We ran LDA on YInP2 [#123] (remark: without LO-TO splitting) and found that its maximum zone-center phonon frequency (no LO-TO splitting) is 287 cm⁻¹. We ran PET-MAD-S 1.6 (machine-learned potential) on Zr5CN4 [#166] (remark: without LO-TO splitting) and found that its maximum zone-center phonon frequency (no LO-TO splitting) is 554 cm⁻¹. We ran MACE-MPA-0 (machine-learned potential) on WCrO6 [P4/mmm] (remark: without LO-TO splitting) and found that its maximum zone-center phonon frequency (no LO-TO splitting) is 719 cm⁻¹. We ran SevenNet-0 (machine-learned potential) on nickeline (NiAs) [P63/mmc] (-2.4% biaxial strain in the (0001) plane) (remark: without LO-TO splitting) and found that its maximum zone-center phonon frequency (no LO-TO splitting) is 200 cm⁻¹.